Computed values

The reaction Cu(HCOO)* + Cl* → Cu vacancy + CuCl(HCOO)(g) at a top Cu atom (originally bonded to 4 Cl) on CuCl2 (001) surface (1.67 nm² surface cell) was studied in rev-vdW-DF2//r2SCAN+rVV10 (remark: not checked against measurements; a lower magnetic state may exist; its electronic state is in doubt), where its energy required for desorption of the etch product equals 2.38 eV.